Simulation summary

monoclinic Au3 Pd2 Pt2 Rh1 (space group P2/m), (001) plane strained biaxially by -3%
functional: TPSS
remark: doubtful
magnetization M: 0.04 μ_B/atom